| compound | system | functional | remark | result |
|---|---|---|---|---|
| amorphous In-Zn oxide (In:Zn = 1:2) | Zn atom (bonded to 5 O; 3.35 Å from the defect) at an O vacancy holding one H (charge -1; as H on metal; the missing O was bonded to 3 Zn; nearest metals Zn at 1.7 Å, Zn at 1.7 Å, Zn at 2.8 Å, Zn at 3.1 Å and In at 3.1 Å) | LAK on r2SCAN geometries | such values missed their lab check; a learned potential made the glass; it may ionize in a larger cell; metals trap two of the electrons, and in HSE06 such forms are almost never as stable as charge +1; includes a lasting rearrangement of the glass | C_Q(⁶⁷Zn) 14.8 MHz |
| amorphous gallium-zinc oxide (1:5 Ga:Zn) | Zn atom (with a share of the trapped electrons; neighbours O at 1.94 and 2.19 Å; nearest metal Zn at 2.51 Å; 3.98 Å from the defect) at interstitial H (charge -1; as a hydroxyl; nearest metals Zn at 2.3 Å, Zn at 2.5 Å, Zn at 2.8 Å, Zn at 3.0 Å and Zn at 3.4 Å) | LAK on r2SCAN geometries | such values missed their lab check; a learned potential made the glass; metals trap two of the electrons, and in HSE06 such forms are almost never as stable as charge +1; includes a lasting rearrangement of the glass | C_Q(⁶⁷Zn) 35.8 MHz; EFG tensor asymmetry 0.84 |
| amorphous indium-zinc oxide (1:3 In:Zn) | Zn atom (bonded to 4 O; 3.61 Å from the defect) at an O vacancy (charge +2; the missing O was bonded to 1 In and 3 Zn; nearest metals Zn at 2.1 Å, Zn at 2.1 Å, In at 2.5 Å, Zn at 2.8 Å and In at 3.3 Å) | DFT (r2SCAN) | such values missed their lab check; a learned potential made the glass | C_Q(⁶⁷Zn) 26.0 MHz; EFG tensor asymmetry 0.30 |
| amorphous gallium-zinc oxide (1:2 Ga:Zn) | Zn atom (bonded to 4 O; 3.97 Å from the defect) at interstitial H (charge -1; as H on metal; nearest metals Ga at 1.7 Å, Zn at 1.7 Å, Ga at 2.6 Å, Zn at 2.9 Å and Zn at 3.3 Å) | DFT (r2SCAN) | such values missed their lab check; a learned potential made the glass; usually not the lowest form at this charge | C_Q(⁶⁷Zn) 19.1 MHz; EFG tensor asymmetry 0.83 |
| amorphous gallium-zinc oxide (1:1 Ga:Zn) | Zn atom (bonded to 4 O; 3.15 Å from the defect) at an O vacancy holding one H (charge +1; as H on metal; the missing O was bonded to 2 Ga and 2 Zn; nearest metals Ga at 1.8 Å, Ga at 2.1 Å, Zn at 2.4 Å, Zn at 2.4 Å and Zn at 3.5 Å) | DFT (r2SCAN) | such values missed their lab check; a learned potential made the glass | C_Q(⁶⁷Zn) 22.4 MHz; EFG tensor asymmetry 0.42 |
| amorphous indium-zinc oxide (2:1 In:Zn) | Zn atom (bonded to 4 O at 1.97 to 2.04 Å), sample 7, generated by quenching, no defect introduced | LAK on r2SCAN geometries | such values missed their lab check; a learned potential made the glass | C_Q(⁶⁷Zn) 14.3 MHz |